Simulation summary

With r2SCAN, we obtain for B₅Lu₃O₁₂ [Pmna] a conduction-band effective mass of 1.10 m₀.

Calculations on O₁₂V₅ [P2₁/c] with r2SCAN+U yield a conduction-band effective mass of 4.50 m₀.

Calculations on BiInTe [Pnma] with r2SCAN+rVV10 yield a conduction-band effective mass of 0.28 m₀.

Calculations on CaCr₅La₉O₃₀Ti₅ [P1] with r2SCAN+U yield a conduction-band effective mass of 21.00 m₀.

Calculations on C₁₂H₂₈Br₁₂Cu₆N₄Pb [R3̄] with r2SCAN+rVV10 yield a conduction-band effective mass of 1.20 m₀.

Calculations on PS₂ScSe₂ [P1̄] with r2SCAN+rVV10 yield a conduction-band effective mass of 0.96 m₀.

Calculations on AmBa₂CaO₆ [P2₁/c] with r2SCAN yield a conduction-band effective mass of 20.00 m₀.

With r2SCAN, we obtain for double antiperovskite I₂Na₆OS a conduction-band effective mass of 0.30 m₀.

With r2SCAN, we obtain for O₃W [P2₁/c] a conduction-band effective mass of 0.44 m₀.

Calculations on LaH(CN₂) [P2₁/m] with r2SCAN yield a conduction-band effective mass of 1.80 m₀.

With r2SCAN+rVV10, we obtain for Cl₆In₂LiNp [C2/m] a conduction-band effective mass of 2.00 m₀.

With r2SCAN, we obtain for Au₂GdO₄ [C2/c] a conduction-band effective mass of 4.10 m₀.

With r2SCAN+U, we obtain for As₂KMnO₇ [P1̄] a conduction-band effective mass of 1.60 m₀.

Calculations on Ca₇Cl₂H₁₂ [P6̄] with r2SCAN yield a conduction-band effective mass of 3.90 m₀.

With r2SCAN+U, we obtain for Pmnb Li₂MnO₄Si a conduction-band effective mass of 0.51 m₀.

With r2SCAN+rVV10, we obtain for AtPZn₂ [I4̄2d] a conduction-band effective mass of 0.13 m₀.

With r2SCAN, we obtain for AlBiO₃ [R3̄c] a conduction-band effective mass of 0.45 m₀.

Calculations on AcCsMnSe₃ [Cmcm] with r2SCAN+rVV10 yield a conduction-band effective mass of 3.10 m₀.

Calculations on CdI₄V [C2/m] with r2SCAN+U+rVV10 yield a conduction-band effective mass of 0.65 m₀.

Calculations on AuPSe₃Sn [P1̄] with r2SCAN+rVV10 yield a conduction-band effective mass of 0.84 m₀.

With r2SCAN+rVV10, we obtain for LaNa₂PrS₄ [P2/m] a conduction-band effective mass of 0.62 m₀.

Calculations on F₆KSnTl [P3̄1c] with r2SCAN yield a conduction-band effective mass of 0.80 m₀.

Calculations on LiN₄RuSr₂ [P2₁/m] with r2SCAN yield a conduction-band effective mass of 3.90 m₀.

With r2SCAN+U, we obtain for LiMoO₄Ti [Cmcm] a conduction-band effective mass of 3.90 m₀.

Calculations on Ga2TeS2 [Cc] with r2SCAN+rVV10 yield a conduction-band effective mass of 0.43 m₀.

Calculations on CaFeO₆Te [P312] with r2SCAN+U yield a conduction-band effective mass of 2.90 m₀.

Calculations on Ce₃Cs₃Se₈Th [R3̄m] with r2SCAN+rVV10 yield a conduction-band effective mass of 8.90 m₀.

With r2SCAN+U+rVV10, we obtain for I₆MnRbV [C2] a conduction-band effective mass of 6.20 m₀.

Calculations on Cl₂HY [P6₃/mmc] with r2SCAN+rVV10 yield a conduction-band effective mass of 2.40 m₀.

With r2SCAN+rVV10, we obtain for C₃₄H₃₂N₂O₄ [P1̄] a conduction-band effective mass of 12.00 m₀.

With r2SCAN, we obtain for α-FHoS a conduction-band effective mass of 0.38 m₀.

Calculations on ordered Rb₁.₅K₀.₅CuSb [Pm] with r2SCAN+rVV10 yield a conduction-band effective mass of 0.50 m₀.